First-principles data

Crystal	System	Functional	Remark	Calculated Mo d in-gap level position (majority spin, mean) relative to the valence band maximum [eV]	Calculated bottom of the majority-spin Mo d level in the gap, above the valence band edge [eV]	Calculated top of the majority-spin-channel Mo d defect band in the gap, referenced to the VBM [eV]	Occupancy of the majority-spin in-gap Mo d level [%]	Share on Mo of the majority-spin Mo d level in the gap [%]
Mo_Zn-doped MgZnO$_{2}$ (Pmc2_1, 3.12% of Zn sites, 6.6×10^20 cm^-3)	ordered alloy, periodic array of neutral dopants, at the undoped r2SCAN lattice, site symmetry 1, no spin-orbit coupling	r²SCAN	not checked against measurements; another form is close in energy, and other methods may prefer it	1.67	1.56	1.77	100	77